Computed values

PET-OMat-S (machine-learned potential) predicts that Fe substituting for Co in Co3Si (space group P63/mmc) (1 in 18) has a substitution energy of 0.0 eV.

DFT-PBE gives Au substituting for Zn in ZnO (space group F-43m) (1 in 16) (remark: doubtful) a substitution energy of 4.4 eV.

DFT-PBE gives Cd on the Ag site (Cd(Ag)) (site 1 of 2) in tetragonal Ag3AsSe4 (space group I-42m) (on 1 of 12 sublattice sites) (remark: doubtful: it includes the strain energy of another functional's geometry) a substitution energy of -0.9 eV.

DFT-PBE predicts that Ga on the Cd site (Ga(Cd)) (site 2 of 2) in monoclinic Mg2CdZnO4 (space group Cm) (on 1 of 4 sublattice sites) has a substitution energy of -0.6 eV.

SevenNet-l3i5 (machine-learned potential) gives O on the N site (O(N)) in cubic aluminium nitride (AlN) (space group Fm-3m) (on 1 of 16 sublattice sites) a substitution energy of -0.9 eV.

PBE+D3(BJ) gives Pb on the In site (Pb(In)) (next to 6 Te) in rhombohedral tetraindium tritelluride (In4Te3) (space group R-3m) (on 1 of 16 sublattice sites) (remark: doubtful: it includes the strain energy of another functional's geometry) a substitution energy of -0.1 eV.

DFT (r2SCAN) gives Sn on the Zr site (Sn(Zr)) in tetragonal Zr2TaC2N (space group I4/mmm) (on 1 of 10 sublattice sites) a substitution energy of 5.9 eV.

DFT-PBE gives O on the B site (O(B)) (site 1 of 2) in β-molybdenum diboride (space group R-3m) (on 1 of 16 sublattice sites) (remark: doubtful: it includes the strain energy of another functional's geometry) a substitution energy of 1.2 eV.

SevenNet-0+D3(BJ) (machine-learned potential) predicts that Hg on the Al site (Hg(Al)) in rhombohedral Sc4AlN5 (space group R-3m) (on 1 of 4 sublattice sites) has a substitution energy of 6.1 eV.

DFT-PBE gives Nb on the Zr site (Nb(Zr)) (site 2 of 2) in orthorhombic HfZr3O8 (space group Pmm2) (on 1 of 6 sublattice sites) (remark: doubtful: it includes the strain energy of another functional's geometry) a substitution energy of 3.4 eV.

DFT-PBE predicts that Sn substituting for Sb in MnPtSb (space group F-43m) (1 in 8) has a substitution energy of 0.0 eV.

DFT-PBE gives Hf on the Ti site (Hf(Ti)) in FeB-type titanium monosilicide (space group Pnma) (on 1 of 16 sublattice sites) a substitution energy of 0.1 eV.